We ran PBEsol on NaAuC2N2 in R-3 and found that its mean atomic volume is 17 Å3/atom.
When TiCrCo2Sb2 in R3m (+0.5% uniaxial strain along [11-20]) is calculated with PBEsol, the mean atomic volume is 16 Å3/atom.
We ran r2SCAN on Cd4Zn2S3Se3 in P3m1 and found that its mean atomic volume is 25 Å3/atom.
We ran PBE on LuNiSi in Pnma and found that its mean atomic volume is 16 Å3/atom.